Relaxed structures from a DFT study of an Al vacancy near the interface of pseudomorphic Al0.25Ga0.75N on GaN(0001)

They can include metastable forms and reference structures, such as a clean host or a free molecule. Learned potentials proposed many of the starting structures, and made any amorphous part.

A periodic cell (Al39Ga280N320, charge +2, net moment 1 μB), relaxed in HSE06:
639
Lattice="12.7344 11.0283 0 -12.7344 11.0283 0 0 0 25.7721" pbc="T T T"
N 6.543 7.452 0.321
N 4.787 4.625 0.635
N 3.21 7.351 0.636
N 0.011 1.85 0.706
N -4.775 4.598 0.708
N -1.587 4.603 0.703
N 1.59 4.6 0.69
N -6.363 7.358 0.663
N -3.182 7.363 0.705
N 0.006 7.359 0.655
N -11.125 10.117 0.709
N -7.953 10.119 0.705
N -4.771 10.123 0.705
N -1.59 10.116 0.703
N 1.608 10.099 0.699
N 4.791 10.097 0.717
N 8.015 10.137 0.724
N 11.171 10.123 0.716
N -9.543 12.879 0.656
N -6.367 12.892 0.699
N -3.183 12.883 0.661
N 0.008 12.866 0.707
N 3.195 12.855 0.663
N 6.377 12.867 0.716
N 9.565 12.877 0.665
N -4.775 15.644 0.716
N -1.581 15.628 0.715
N 1.599 15.619 0.708
N 4.781 15.621 0.709
N -3.128 18.411 0.724
N 0.021 18.385 0.666
N 3.194 18.386 0.707
Ga -3.178 3.685 1.337
Ga -0.001 3.683 1.345
Ga 3.178 3.678 1.311
Ga -4.777 6.442 1.334
Ga -1.587 6.443 1.331
Ga 1.584 6.435 1.311
Ga 4.751 6.422 1.258
Ga -9.537 9.194 1.348
Ga -6.362 9.191 1.333
Ga -3.183 9.199 1.344
Ga 0 9.189 1.33
Ga 3.185 9.182 1.336
Ga 6.413 9.255 1.302
Ga 1.603 11.946 1.333
Ga -11.13 11.957 1.335
Ga -7.96 11.956 1.331
Ga -4.77 11.961 1.331
Ga -1.594 11.955 1.332
Ga 4.779 11.962 1.342
Ga 11.155 11.967 1.343
Ga -6.374 14.715 1.335
Ga -3.167 14.7 1.341
Ga 3.192 14.696 1.335
Ga -4.694 17.469 1.302
Ga 1.608 17.462 1.337
Ga 4.788 17.466 1.335
Ga 0.027 20.219 1.344
Ga 9.601 9.217 1.382
Ga 7.985 11.987 1.354
Ga 0.014 14.7 1.351
Ga 6.372 14.713 1.352
Ga -1.539 17.462 1.354
N 4.816 6.459 3.201
N 6.387 9.181 3.238
N -4.773 17.484 3.238
N -3.177 3.68 3.29
N 0.009 3.686 3.292
N 3.199 3.692 3.263
N -4.771 6.439 3.289
N -1.581 6.441 3.285
N 1.609 6.444 3.263
N -9.541 9.195 3.297
N -6.361 9.194 3.287
N -3.179 9.198 3.293
N 0.007 9.194 3.282
N 3.194 9.189 3.276
N 9.57 9.2 3.312
N 1.602 11.947 3.285
N 4.784 11.946 3.288
N -11.131 11.959 3.288
N -7.953 11.958 3.283
N -4.77 11.959 3.284
N -1.59 11.956 3.286
N 7.971 11.955 3.297
N 11.151 11.957 3.295
N -6.364 14.718 3.276
N -3.179 14.714 3.287
N 0.007 14.706 3.298
N 3.191 14.7 3.289
N 6.374 14.707 3.3
N -1.577 17.467 3.297
N 1.599 17.464 3.291
N 4.784 17.465 3.29
N 0.013 20.222 3.295
Ga 0.012 1.847 3.933
Ga -4.769 4.602 3.933
Ga -1.586 4.604 3.93
Ga 1.601 4.605 3.918
Ga 4.786 4.61 3.906
Ga -6.361 7.358 3.933
Ga -3.178 7.358 3.928
Ga 0.009 7.358 3.924
Ga 3.198 7.357 3.906
Ga 6.385 7.363 3.921
Ga -11.129 10.118 3.934
Ga -7.95 10.116 3.929
Ga -4.771 10.117 3.927
Ga -1.587 10.115 3.927
Ga 1.596 10.111 3.925
Ga 4.786 10.109 3.915
Ga 7.974 10.119 3.93
Ga 11.166 10.123 3.944
Ga -9.541 12.878 3.926
Ga -6.362 12.873 3.925
Ga -3.179 12.871 3.933
Ga 0.006 12.866 3.93
Ga 3.189 12.867 3.935
Ga 6.374 12.873 3.937
Ga 9.563 12.877 3.943
Ga -4.77 15.634 3.914
Ga -1.581 15.625 3.937
Ga 1.602 15.625 3.933
Ga 4.78 15.628 3.933
Ga -3.167 18.388 3.93
Ga 0.017 18.386 3.943
Ga 3.193 18.384 3.933
N 0.007 1.844 5.884
N -4.77 4.599 5.885
N -1.586 4.6 5.882
N 1.6 4.602 5.87
N 4.782 4.611 5.857
N -6.362 7.357 5.885
N -3.178 7.357 5.881
N 0.01 7.356 5.876
N 3.199 7.352 5.857
N 6.374 7.357 5.862
N -11.136 10.116 5.886
N -7.953 10.117 5.882
N -4.771 10.117 5.881
N -1.585 10.114 5.88
N 1.601 10.109 5.876
N 4.787 10.107 5.866
N 7.962 10.111 5.877
N 11.151 10.115 5.892
N -9.544 12.878 5.877
N -6.362 12.877 5.876
N -3.18 12.873 5.883
N 0.006 12.867 5.883
N 3.19 12.866 5.885
N 6.372 12.868 5.886
N 9.557 12.87 5.891
N -4.771 15.636 5.865
N -1.587 15.627 5.886
N 1.598 15.625 5.886
N 4.779 15.626 5.886
N -3.18 18.382 5.877
N 0.006 18.385 5.891
N 3.189 18.384 5.886
Ga -3.179 3.682 6.526
Ga 0.007 3.683 6.521
Ga 3.191 3.686 6.514
Ga -4.77 6.438 6.523
Ga -1.586 6.438 6.52
Ga 1.601 6.438 6.513
Ga 4.783 6.439 6.519
Ga -9.544 9.195 6.525
Ga -6.362 9.196 6.523
Ga -3.179 9.195 6.521
Ga 0.006 9.194 6.519
Ga 3.192 9.191 6.514
Ga 6.373 9.194 6.523
Ga 9.557 9.194 6.525
Ga 1.597 11.948 6.523
Ga 4.781 11.947 6.522
Ga -11.135 11.955 6.523
Ga -7.953 11.954 6.52
Ga -4.772 11.953 6.521
Ga -1.587 11.951 6.523
Ga 7.964 11.951 6.526
Ga 11.151 11.954 6.53
Ga -6.363 14.714 6.513
Ga -3.18 14.71 6.521
Ga 0.006 14.705 6.527
Ga 3.189 14.706 6.526
Ga 6.372 14.709 6.527
Ga -4.769 17.466 6.523
Ga -1.585 17.464 6.527
Ga 1.6 17.463 6.528
Ga 4.781 17.465 6.525
Ga 0.01 20.224 6.53
N -3.181 3.678 8.479
N 0.005 3.681 8.476
N 3.189 3.683 8.468
N -4.773 6.435 8.477
N -1.588 6.437 8.474
N 1.598 6.437 8.467
N 4.78 6.437 8.469
N -9.548 9.193 8.48
N -6.365 9.194 8.476
N -3.181 9.194 8.477
N 0.003 9.193 8.473
N 3.188 9.19 8.47
N 6.37 9.191 8.473
N 9.552 9.192 8.479
N 1.594 11.947 8.476
N 4.778 11.945 8.475
N 7.961 11.947 8.478
N 11.146 11.95 8.481
N -11.139 11.952 8.476
N -7.956 11.952 8.473
N -4.774 11.952 8.475
N -1.59 11.951 8.476
N -6.365 14.711 8.469
N -3.184 14.709 8.474
N 0.001 14.706 8.482
N 3.186 14.704 8.479
N 6.369 14.704 8.482
N -4.774 17.465 8.473
N -1.591 17.464 8.479
N 1.594 17.462 8.481
N 4.777 17.462 8.479
N 0.003 20.221 8.482
Ga 0.004 1.841 9.117
Ga -4.773 4.598 9.118
Ga -1.59 4.599 9.115
Ga 1.597 4.6 9.112
Ga 4.777 4.6 9.114
Ga -6.365 7.355 9.114
Ga -3.181 7.354 9.114
Ga 0.004 7.355 9.11
Ga 3.187 7.354 9.114
Ga 6.37 7.354 9.117
Ga -11.14 10.113 9.118
Ga -7.955 10.114 9.115
Ga -4.775 10.114 9.115
Ga -1.589 10.112 9.115
Ga 1.594 10.11 9.114
Ga 4.779 10.11 9.117
Ga 7.96 10.111 9.12
Ga 11.146 10.112 9.12
Ga -9.547 12.871 9.111
Ga -6.365 12.87 9.113
Ga -3.182 12.87 9.113
Ga 0.002 12.866 9.118
Ga 3.186 12.866 9.115
Ga 6.369 12.865 9.118
Ga 9.553 12.868 9.117
Ga -4.773 15.627 9.116
Ga -1.592 15.626 9.118
Ga 1.595 15.624 9.12
Ga 4.776 15.625 9.119
Ga -3.182 18.381 9.12
Ga 0.003 18.382 9.118
Ga 3.186 18.381 9.118
N -0.001 1.836 11.073
N -4.775 4.596 11.074
N -1.595 4.597 11.071
N 1.594 4.598 11.069
N 4.773 4.599 11.07
N -6.368 7.353 11.067
N -3.184 7.351 11.071
N 0 7.353 11.064
N 3.184 7.35 11.071
N 6.366 7.352 11.069
N -11.146 10.111 11.074
N -7.957 10.113 11.072
N -4.778 10.113 11.072
N -1.589 10.112 11.072
N 1.591 10.11 11.071
N 4.778 10.109 11.073
N 7.955 10.109 11.076
N 11.142 10.109 11.076
N -9.551 12.869 11.065
N -6.368 12.867 11.07
N -3.185 12.869 11.068
N 0 12.864 11.075
N 3.184 12.864 11.069
N 6.366 12.861 11.075
N 9.548 12.865 11.07
N -4.775 15.627 11.073
N -1.596 15.625 11.075
N 1.593 15.624 11.076
N 4.772 15.624 11.075
N -3.186 18.378 11.076
N -0.002 18.38 11.071
N 3.182 18.378 11.075
Ga -3.185 3.674 11.711
Ga -0.001 3.677 11.697
Ga 3.183 3.675 11.709
Ga -4.779 6.435 11.71
Ga -1.591 6.435 11.708
Ga 1.589 6.435 11.709
Ga 4.776 6.435 11.714
Ga -9.551 9.191 11.699
Ga -6.368 9.189 11.71
Ga -3.185 9.191 11.698
Ga -0.001 9.189 11.71
Ga 3.183 9.19 11.702
Ga 6.366 9.188 11.716
Ga 9.549 9.19 11.706
Ga -11.141 11.949 11.71
Ga -1.595 11.949 11.712
Ga 1.593 11.948 11.713
Ga 4.772 11.947 11.715
Ga 7.959 11.947 11.715
Ga 11.139 11.948 11.713
Ga -7.961 11.95 11.709
Ga -4.775 11.95 11.711
Ga -6.368 14.706 11.701
Ga -3.185 14.703 11.714
Ga -0.002 14.704 11.703
Ga 3.182 14.701 11.714
Ga 6.366 14.703 11.702
Ga -4.779 17.463 11.716
Ga -1.592 17.462 11.716
Ga 1.589 17.462 11.714
Ga 4.776 17.462 11.712
Ga -0.001 20.216 11.714
N -0.005 3.674 13.646
N -9.554 9.188 13.649
N -3.188 9.191 13.648
N -3.189 3.638 13.673
N 3.18 3.641 13.672
N -4.81 6.448 13.672
N -1.567 6.45 13.67
N 1.557 6.45 13.672
N 4.801 6.449 13.677
N -6.371 9.155 13.672
N -0.004 9.156 13.673
N 3.18 9.189 13.652
N 6.363 9.152 13.68
N 9.544 9.187 13.657
N -11.117 11.963 13.671
N -7.992 11.965 13.672
N -4.749 11.966 13.674
N -1.627 11.965 13.675
N 1.618 11.962 13.677
N 4.741 11.96 13.678
N 7.983 11.959 13.679
N 11.107 11.961 13.675
N -6.371 14.705 13.652
N -3.189 14.671 13.678
N -0.006 14.703 13.654
N 3.179 14.666 13.677
N 6.362 14.699 13.652
N -4.811 17.478 13.68
N -1.569 17.477 13.68
N 1.556 17.476 13.676
N 4.801 17.476 13.674
N -0.006 20.181 13.677
Ga -0.005 1.837 14.284
Ga -4.782 4.592 14.287
Ga -1.596 4.593 14.284
Ga 1.584 4.593 14.284
Ga 4.772 4.591 14.289
Al -6.372 7.351 14.273
Ga -3.189 7.353 14.285
Al -0.006 7.352 14.272
Ga 3.177 7.353 14.289
Al 6.362 7.35 14.281
Ga -11.145 10.106 14.286
Ga -7.964 10.107 14.286
Ga -4.778 10.108 14.286
Ga -1.598 10.108 14.287
Ga 1.589 10.107 14.291
Ga 4.77 10.105 14.295
Ga 7.955 10.104 14.297
Ga 11.136 10.105 14.292
Al -9.555 12.864 14.271
Ga -6.371 12.868 14.289
Al -3.189 12.867 14.278
Ga -0.004 12.867 14.291
Al 3.18 12.863 14.279
Ga 6.362 12.864 14.293
Al 9.545 12.863 14.276
Ga -4.782 15.622 14.295
Ga -1.596 15.621 14.294
Ga 1.586 15.62 14.291
Ga 4.772 15.62 14.289
Ga -3.189 18.38 14.297
Al -0.005 18.377 14.278
Ga 3.179 18.38 14.288
N -0.009 1.867 16.243
N -4.815 4.573 16.247
N -1.572 4.574 16.243
N 1.552 4.574 16.244
N -6.375 7.35 16.17
N 6.358 7.347 16.183
N -3.193 7.386 16.244
N -0.01 7.351 16.169
N -11.12 10.086 16.245
N -7.996 10.09 16.245
N -4.752 10.093 16.246
N -1.629 10.092 16.247
N -9.558 12.862 16.169
N -3.191 12.869 16.178
N 3.18 12.859 16.179
N 9.54 12.859 16.176
N 4.799 15.6 16.249
N -0.01 18.374 16.178
N 3.176 18.411 16.247
N 4.798 4.573 16.251
N 3.174 7.385 16.252
N 1.618 10.088 16.253
N 4.74 10.084 16.259
N 7.98 10.083 16.262
N 11.102 10.084 16.255
N -6.374 12.903 16.251
N -0.006 12.899 16.252
N 6.36 12.893 16.256
N -4.814 15.607 16.259
N -1.571 15.604 16.258
N 1.555 15.601 16.252
N -3.195 18.411 16.262
Ga -3.194 3.663 16.845
Al -0.012 3.671 16.836
Ga 3.172 3.662 16.84
Ga -4.791 6.434 16.844
Ga -1.597 6.434 16.841
Ga 1.571 6.433 16.841
Ga 4.769 6.431 16.844
Al -9.557 9.186 16.84
Ga -6.373 9.179 16.844
Al -3.192 9.189 16.841
Ga -0.009 9.181 16.845
Ga -11.144 11.946 16.84
Ga -7.973 11.948 16.843
Ga 11.127 11.946 16.846
Ga -4.775 11.95 16.849
Ga -1.607 11.951 16.849
Al -0.007 14.701 16.848
Al 6.36 14.699 16.845
Ga 1.579 17.461 16.849
Ga 4.776 17.461 16.846
Ga -0.006 20.205 16.847
Al 3.177 9.186 16.852
Ga 6.359 9.174 16.86
Al 9.542 9.185 16.857
Ga 1.592 11.948 16.851
Ga 4.762 11.943 16.857
Ga 7.958 11.944 16.855
Al -6.375 14.703 16.851
Ga -3.193 14.696 16.856
Ga 3.178 14.691 16.851
Ga -4.794 17.464 16.86
Ga -1.594 17.463 16.857
N -0.018 3.668 18.73
N -9.557 9.185 18.736
N -3.193 9.19 18.737
N -0.01 14.702 18.745
N 6.358 14.693 18.742
N -3.198 3.628 18.806
N 3.167 3.631 18.803
N -4.818 6.446 18.804
N -1.575 6.447 18.801
N 1.541 6.446 18.804
N 4.785 6.441 18.81
N 6.357 9.131 18.837
N -6.374 9.15 18.805
N -0.01 9.152 18.807
N 3.181 9.183 18.757
N 9.538 9.181 18.762
N 4.738 11.946 18.826
N 7.98 11.947 18.824
N -11.122 11.958 18.8
N -7.998 11.964 18.805
N -4.752 11.969 18.812
N -1.636 11.97 18.812
N 1.618 11.96 18.815
N 11.099 11.958 18.807
N -6.375 14.71 18.756
N -3.202 14.675 18.826
N 3.177 14.655 18.813
N -4.831 17.483 18.837
N -1.578 17.479 18.826
N 1.55 17.474 18.811
N 4.8 17.473 18.807
N -0.008 20.174 18.809
Ga -0.01 1.839 19.399
Ga -4.793 4.587 19.406
Ga -1.601 4.586 19.4
Ga 1.564 4.582 19.392
Ga 4.758 4.583 19.4
Al -6.376 7.349 19.404
Al -0.021 7.35 19.398
Ga 3.162 7.346 19.401
Al 6.328 7.33 19.419
Ga -3.197 7.358 19.403
Ga -11.142 10.099 19.402
Ga -7.972 10.101 19.403
Ga -4.778 10.105 19.405
Ga -1.61 10.107 19.405
Ga 1.587 10.1 19.409
Ga 4.767 10.091 19.427
Ga 7.952 10.091 19.425
Ga 11.134 10.101 19.407
Al -9.563 12.856 19.397
Ga -6.377 12.871 19.407
Al -3.195 12.87 19.414
Ga -0.007 12.87 19.41
Al 3.179 12.856 19.415
Ga 6.359 12.867 19.413
Al 9.541 12.858 19.408
Ga -4.795 15.627 19.426
Ga -1.592 15.616 19.415
Ga 1.58 15.613 19.41
Ga 4.775 15.614 19.408
Ga -3.2 18.382 19.426
Al -0.007 18.375 19.41
Ga 3.177 18.383 19.406
N 6.28 7.301 21.348
N -6.377 7.351 21.296
N -0.028 7.353 21.289
N 3.191 12.843 21.311
N -9.566 12.851 21.288
N -3.197 12.887 21.31
N 9.537 12.85 21.303
N -0.013 18.372 21.306
N -0.011 1.866 21.361
N -4.821 4.57 21.367
N -1.58 4.572 21.361
N 1.532 4.565 21.352
N 4.771 4.56 21.372
N -3.2 7.393 21.364
N 3.148 7.369 21.372
N 4.767 10.049 21.423
N -11.115 10.082 21.364
N -7.996 10.091 21.364
N -4.752 10.1 21.368
N -1.633 10.098 21.368
N 1.626 10.078 21.375
N 7.966 10.055 21.417
N 11.106 10.083 21.37
N -6.377 12.918 21.373
N -0.002 12.899 21.373
N 6.36 12.888 21.379
N -4.829 15.648 21.423
N -1.57 15.603 21.381
N 1.557 15.594 21.373
N 4.802 15.596 21.37
N -3.223 18.409 21.417
N 3.177 18.412 21.367
Ga 3.14 3.642 21.949
Ga 1.535 6.419 21.949
Ga -3.199 3.662 21.964
Al -0.026 3.666 21.959
Ga -4.795 6.435 21.966
Ga -1.609 6.434 21.962
Ga 4.685 6.383 22.032
Ga 6.372 9.101 21.983
Al -9.552 9.186 21.966
Ga -6.373 9.181 21.965
Al -3.194 9.195 21.967
Ga -0.014 9.18 21.961
Al 3.175 9.167 21.967
Al 9.561 9.192 21.982
Ga -11.148 11.94 21.963
Ga -7.976 11.949 21.96
Ga 1.595 11.941 21.97
Ga 4.773 11.928 21.98
Ga 7.956 11.942 21.97
Ga 11.131 11.947 21.966
Ga -4.78 11.958 21.968
Ga -1.609 11.959 21.968
Al -6.392 14.714 21.966
Ga -3.198 14.713 21.979
Al -0.004 14.699 21.974
Ga 3.183 14.683 21.97
Al 6.359 14.696 21.972
Ga -4.849 17.51 21.984
Ga -1.592 17.459 21.971
Ga 1.583 17.457 21.968
Ga 4.777 17.46 21.967
Ga 0.003 20.204 21.968
N -3.198 3.631 23.923
N 3.141 3.622 23.905
N -0.026 3.67 23.853
N -4.818 6.45 23.924
N 1.515 6.434 23.905
N -1.575 6.455 23.921
N 3.216 9.117 23.862
N -9.543 9.188 23.861
N -6.367 9.156 23.924
N -3.191 9.203 23.862
N -0.005 9.152 23.92
N 9.602 9.215 23.875
N 1.635 11.94 23.929
N 4.773 11.877 23.944
N 7.989 11.942 23.933
N -11.114 11.962 23.922
N -7.998 11.978 23.919
N -4.759 12 23.927
N -1.642 11.992 23.927
N 11.11 11.972 23.926
N 3.191 14.633 23.929
N -3.24 14.74 23.944
N -0.01 14.702 23.87
N 6.362 14.682 23.868
N -6.415 14.778 23.861
N -1.571 17.486 23.933
N 1.56 17.468 23.926
N 4.809 17.472 23.925
N 0.016 20.174 23.927
N 7.754 6.728 24.093
N 6.519 8.862 24.094
Ga 4.69 4.657 24.446
Ga 3.187 7.253 24.447
Ga 0.001 1.847 24.526
Ga -4.788 4.592 24.529
Ga -1.605 4.595 24.523
Ga 1.549 4.579 24.511
Al -6.37 7.354 24.536
Ga -3.197 7.365 24.525
Al -0.023 7.354 24.53
Ga -11.122 10.105 24.529
Ga -7.959 10.11 24.525
Ga -4.778 10.123 24.525
Ga -1.606 10.121 24.524
Ga 1.595 10.079 24.524
Ga 11.194 10.132 24.541
Al 3.196 12.832 24.54
Al -9.56 12.86 24.531
Ga -6.39 12.894 24.523
Al -3.203 12.897 24.538
Ga 0.003 12.864 24.529
Ga 6.37 12.858 24.542
Al 9.558 12.872 24.54
Ga -1.589 15.625 24.542
Ga 1.594 15.606 24.53
Ga 4.779 15.613 24.53
Al 0.019 18.379 24.541
Ga 3.189 18.382 24.527
Ga 4.753 10.026 24.575
Ga 8.073 10.13 24.575
Ga -4.855 15.647 24.575
Ga -3.102 18.463 24.575
N 6.785 7.592 24.701
